| formula | space group | method | HSE06 direct–fundamental gap difference including SOC [eV] | HSE06 energy gap without minus with spin-orbit interaction [eV] |
|---|---|---|---|---|
| Sr<sub>4</sub>Bi<sub>6</sub>O<sub>19</sub> | I23, No. 197 | HSE06 with spin-orbit coupling | 0.01 | -0.04 |
| Ba<sub>3</sub>BiN | P6<sub>3</sub>/mmc, No. 194 | HSE06 with spin-orbit coupling | 0.00 | 0.42 |
| Bi<sub>4</sub>O<sub>7</sub> | P-1, No. 2 | HSE06 with spin-orbit coupling | 0.13 | 0.05 |
| BiPaS<sub>4</sub> | Pmc2<sub>1</sub>, No. 26 | HSE06 with spin-orbit coupling | 0.27 | 0.09 |